At the r2SCAN+rVV10 level, the orthorhombic AuSn4 (010)/orthorhombic FeSe2 (010) interface (remark: this method failed a lab check: work of separation) shows an ideal work of separation of 0.85 J m⁻².
According to r2SCAN+rVV10, the tetragonal MnIr (112)/orthorhombic Bi2SiO5 (110) interface (remark: this method failed a lab check: work of separation) has an ideal work of separation of 1.90 J m⁻².
According to r²SCAN, the CdTe (001)–HfC interface has an interface energy of 1.37 J m⁻².
At the r2SCAN+rVV10 level, the cubic RuAl (100)/orthorhombic Sb2Se3 (100) interface shows a d_min (film–substrate) of 2.38 Å and an interface dipole potential step ΔV of 0.14 eV.